Ga6AsSb5 (space group Cm) (+0.5% biaxial strain in the (001) plane) was studied in DFT-r2SCAN, where its mean atomic volume equals 28 A^3/atom.